{"formula": "Zr3PtNiMnAl3", "sg": "P-6", "xc": "mBEEF", "formation energy [eV/atom]": -0.74}
{"formula": "MgNi2O3", "sg": "Cmmm", "case": "on the lattice of MgCu2O3", "xc": "HSE", "remark": "doubtful: the run may have ended in a false, metastable or unconverged electronic or spin state", "calculated smallest direct gap [eV]": 1.102, "largest spin moment on one atom [μB]": 0.027}